First-principles data

Task: estimate the r²SCAN result for orthorhombic Sr₄Au₃Zn (#25).
Answer: average Bader volume per Sr atom 22.1 Å³, average Bader volume per Au atom 39.1 Å³ and average Bader volume per Zn atom 33.4 Å³

Task: estimate the r²SCAN result for hexagonal CrMnRh₆ (#187).
Answer: average Bader volume per Cr atom 9.6 Å³, average Bader volume per Mn atom 9.7 Å³ and average Bader volume per Rh atom 14.9 Å³

Q: What does r²SCAN+U give for tetragonal InVCl₂F (#123)?
A: The average Bader volume per In atom is 27.0 Å³, the average Bader volume per V atom is 11.1 Å³, the average Bader volume per Cl atom is 26.3 Å³ and the average Bader volume per F atom is 14.8 Å³.

Q: What does r²SCAN give for tetragonal SrNi₂Sn₂ (#129)?
A: The average Bader volume per Sr atom is 18.6 Å³, the average Bader volume per Ni atom is 17.8 Å³ and the average Bader volume per Sn atom is 24.7 Å³.

Task: estimate the r²SCAN result for monoclinic Ca₃Hf₂ZrN₆ (#12).
Answer: average Bader volume per Ca atom 11.5 Å³, average Bader volume per Hf atom 10.8 Å³, average Bader volume per Zr atom 10.8 Å³ and average Bader volume per N atom 15.0 Å³

Task: estimate the r²SCAN result for HfS (P63/mmc).
Answer: average Bader volume per Hf atom 14.1 Å³ and average Bader volume per S atom 19.8 Å³

Task: estimate the r²SCAN result for melilite-type La₂Be₂GeO₇.
Answer: average Bader volume per La atom 18.0 Å³, average Bader volume per Be atom 1.4 Å³, average Bader volume per Ge atom 7.5 Å³ and average Bader volume per O atom 14.3 Å³

Q: What does r²SCAN give for In12GeBi3 (P4/mmm)?
A: The average Bader volume per In atom is 26.0 Å³, the average Bader volume per Ge atom is 25.2 Å³ and the average Bader volume per Bi atom is 32.7 Å³.

Task: estimate the r²SCAN+U+rVV10 result for orthorhombic Cs₂Mn₂Cl₇ (#65).
Answer: average Bader volume per Cs atom 40.5 Å³, average Bader volume per Mn atom 12.0 Å³ and average Bader volume per Cl atom 32.0 Å³

Q: What does r²SCAN give for tetragonal Sc₄Mg₃In (#139)?
A: The average Bader volume per Sc atom is 16.6 Å³, the average Bader volume per Mg atom is 23.8 Å³ and the average Bader volume per In atom is 44.6 Å³.

Q: What does r²SCAN give for monoclinic Mg₈IrBi₂ (#12)?
A: The average Bader volume per Mg atom is 10.5 Å³, the average Bader volume per Ir atom is 60.9 Å³ and the average Bader volume per Bi atom is 53.0 Å³.

Task: estimate the r²SCAN result for tetragonal TiCoRh₄Zn₂ (#123).
Answer: average Bader volume per Ti atom 8.9 Å³, average Bader volume per Co atom 10.6 Å³, average Bader volume per Rh atom 16.7 Å³ and average Bader volume per Zn atom 10.8 Å³

Q: What does r²SCAN+rVV10 give for rhombohedral LaAuSnS (#166)?
A: The average Bader volume per La atom is 22.1 Å³, the average Bader volume per Au atom is 30.8 Å³, the average Bader volume per Sn atom is 24.5 Å³ and the average Bader volume per S atom is 29.4 Å³.

Q: What does r²SCAN give for tetragonal V₂NiAu (#123)?
A: The average Bader volume per V atom is 10.8 Å³, the average Bader volume per Ni atom is 13.0 Å³ and the average Bader volume per Au atom is 19.9 Å³.

Q: What does r²SCAN+rVV10 give for rhombohedral BaSrRhGa (#160)?
A: The average Bader volume per Ba atom is 40.4 Å³, the average Bader volume per Sr atom is 41.8 Å³, the average Bader volume per Rh atom is 32.0 Å³ and the average Bader volume per Ga atom is 23.3 Å³.

Q: What does r²SCAN give for Pd2AuAl2 (Cmc21)?
A: The average Bader volume per Pd atom is 20.1 Å³, the average Bader volume per Au atom is 22.8 Å³ and the average Bader volume per Al atom is 6.8 Å³.